Simulation summary

compound  space group  case  method  surface energy γ [J/m2]
Nb$_{2}$Ca$_{2}$O$_{7}$ (10$\bar{1}$) surface  P2$_{1}$  terminated by O over O and Ca  r²SCAN  1.12
ZrCuGe  Pnma  (001) surface, ending in Cu over Ge  r²SCAN  1.82
ZnGd$_{2}$O$_{4}$ (100) surface  C2/m  terminated by O over O and Gd  r²SCAN  0.70
TaLi$_{3}$O$_{4}$ (010) surface  Pmn2$_{1}$  terminated by 2 Li over 2 O  r²SCAN  0.52
LaAu2Si2  I4/mmm  (001) surface, ending in half a plane of Au over Si  r²SCAN  1.16
ZrBaGeO$_{5}$ (100) surface  C2/c  terminated by O over O and BaZrGeO  r²SCAN  0.57
HoAgSn  P63mc  (10-10) surface, ending in half a plane of Ho over AgSn  r²SCAN  1.46
Sr3SnS4  I4/mmm  (101) surface, ending in half a plane of SnS over SrS  r2SCAN+rVV10  0.71
Cs$_{2}$U$_{2}$O$_{16}$S$_{3}$ (001) surface  P$\bar{4}$2$_{1}$m  terminated by half a layer of Cs over Cs  r²SCAN  0.15
Au3SnP7  P21/m  (100) surface, ending in Au2Sn over 2 P  r²SCAN  0.60
BPS4  I222  (001) surface, ending in 2 S over BP  r2SCAN+rVV10  0.13
Bi$_{4}$Sc$_{5}$Te (110) surface  I4/m  terminated by half a layer of ScTe over ScBi  r2SCAN+rVV10  0.92
GaTi$_{6}$N (3$\bar{2}$$\bar{1}$2) surface  R$\bar{3}$  terminated by 2 Ti over Ti$_{2}$GaN  r²SCAN  1.89
AlMgAgF$_{6}$ (10$\bar{1}$0) surface  P$\bar{3}$1c  terminated by half a layer of Ag over 2 F  r²SCAN  0.84
In$_{2}$Bi$_{4}$S$_{9}$ (01$\bar{1}$2) surface  P$\bar{3}$c1  terminated by S over 2 S  r2SCAN+rVV10  0.41
Fe2(SO4)3  R-3  (0001) surface, ending in Fe over 3 O  r2SCAN+U  0.86
Dy2Be2GeO7  P-421m  (101) surface, ending in Dy over O  r²SCAN  1.70
rhombohedral AlF$_{3}$ (0001) surface  -  terminated by half a layer of F over Al  r²SCAN  1.38
half-Heusler TiIrSb  F-43m  (100) surface, ending in half a plane of Ir over TiSb  r²SCAN  2.02
HoCuSi  P63/mmc  (0001) surface, ending in half a plane of Ho over CuSi  r²SCAN  1.73
Ni$_{2}$LaB$_{2}$C (101) surface  I4/mmm  terminated by half a layer of La over Ni  r²SCAN  1.68
Ir$_{3}$MnLa$_{2}$ (10$\bar{1}$1) surface  R$\bar{3}$m  terminated by half a layer of Ir over La  r²SCAN  1.45
Bi$_{2}$Ir (010) surface  P2$_{1}$/c  terminated by Bi over Ir  r2SCAN+rVV10  1.09
CsPO$_{2}$S (100) surface  P$\bar{1}$  terminated by O over CsS  r2SCAN+rVV10  0.23